Calculated properties

With MACE-MPA-0+D3(BJ) (machine-learned potential), we obtain for ordered InSe0.75S0.25 (Cm) a B0 of 28 GPa. Calculations on ordered Al0.5In0.5As0.25Sb0.75 (Cmm2) with HSE03 yield a calculated energy gap of 0.75 eV. With LDA, we obtain for ordered Sn0.875Ge0.125 (P-43m) a density of states within about 0.4 eV of the Fermi energy of 0.060 states/eV per atom. With MACE-MPA-0 (machine-learned potential), we obtain for a neutral native oxygen interstitial in ScNbO4 (P21) (24-atom supercell, referenced to the pure elements) an E_f of 0.46 eV.